compound	case	theory	remark	core-level Al 2p3/2 binding energy (from the vacuum level of the adsorbate-free surface, calibrated to one measured line) [eV]
OH-terminated amorphous Al2O3 (7.2 OH nm⁻²)	Al atom (bonded to H and 2 C, and to O of the surface) of intact adsorbed AlHMe2, adsorbed at an areal density of 0.90/nm²	HSE06 ΔSCF on r2SCAN+rVV10 geometries	its lab check passed, but had no case like this; one small patch, and a learned potential made the glass; the surface is metastable, as it has a lower form; its calibration, in a metal, may not carry over; a bond of the surface opens	77.62